DFT results

## MgCoTeO₆ [P3̄1c]
HSE results
calculated least direct gap: 2.67 eV
calculated band gap with spin-orbit coupling: 2.66 eV

## RbSrLaBr₆ [P3̄1c]
HSE results
calculated least direct gap: 5.79 eV
calculated band gap with spin-orbit coupling: 5.62 eV
calculated least direct gap with spin-orbit coupling: 5.71 eV

## ordered Rb₂.₅Li₀.₅Sb [P6₃/mmc]
HSE results
calculated least direct gap: 0.94 eV
calculated band gap with spin-orbit coupling: 0.75 eV
calculated least direct gap with spin-orbit coupling: 0.78 eV

## Cu2NpSb2O4Se2 [C2/m]
HSE results
calculated least direct gap: 1.55 eV

## BiAuTe2 [R-3m]
HSE results
calculated least direct gap: 1.68 eV
calculated band gap with spin-orbit coupling: 0.52 eV
calculated least direct gap with spin-orbit coupling: 0.65 eV

## CuTiF6 [C2/c]
HSE results
calculated least direct gap: 4.69 eV

## La₆WO₁₂ [R3̄]
GW (G₀W₀@r2SCAN) results
calculated least direct gap: 5.06 eV
quasiparticle weight at valence top: 0.76
quasiparticle weight at conduction bottom: 0.78
calculated band gap with spin-orbit coupling: 4.95 eV
calculated least direct gap with spin-orbit coupling: 4.95 eV

## GeSe2 [Fdd2]
GW (G₀W₀@r2SCAN) results
calculated least direct gap: 2.96 eV
quasiparticle weight at valence top: 0.75
quasiparticle weight at conduction bottom: 0.78
calculated band gap with spin-orbit coupling: 2.89 eV
calculated least direct gap with spin-orbit coupling: 2.91 eV
experiment: GeSe2 (P21/c): band gap = 2.5 eV (crystalline); GeSe2 (amorphous): optical gap = 2.2 eV (optical absorption)

## BiHfTaO₆ [P3̄1c]
HSE results
calculated least direct gap: 4.13 eV
calculated band gap with spin-orbit coupling: 2.92 eV
calculated least direct gap with spin-orbit coupling: 3.19 eV

## NbBr2F2 [Immm]
HSE results
calculated least direct gap: 3.01 eV
calculated band gap with spin-orbit coupling: 2.85 eV

## KAc(NH₂)₄ [C2/c]
r²SCAN results
calculated least direct gap: 2.90 eV
calculated band gap with spin-orbit coupling: 2.83 eV

## LiMnInF₆ [P4₂nm]
HSE results
calculated least direct gap: 4.23 eV